NaLiB₁₂C₂ (Pm)
functional: AM05
remark: doubtful: it includes the strain energy of another functional's geometry
enthalpy of mixing ΔH_mix from the Amm2 end members LiB₆C and NaB₆C: -0.706 meV per atom